| crystal | case | theory | remark | activation energy E_a with respect to the adsorbed reactant state [eV] | TS energy relative to isolated reactants [eV] | backward barrier [eV] |
|---|---|---|---|---|---|---|
| hydroxylated α-cristobalite SiO2(101) (4.9 OH/nm², single silanols) | etch step (*O)2SiF2 + FNO(g) → (*O)SiF3 + *ONO (FNO breaking the Si-O back bond; once the site has reacted with 1 HF), 1.63 nm² cell | RPBE//r²SCAN+rVV10 | r2SCAN+rVV10 missed its lab check on barriers; a lower path may exist | 0.87 | 0.74 | 0.30 |